HSE06 run on Si₂C (disilicon carbide) (No. 141) finished: density of states within about 0.2 eV of the Fermi level = 0.086 states/eV per atom
GAM run on In2 Ru1 (No. 123) finished: volume = 22.3 Å³ per atom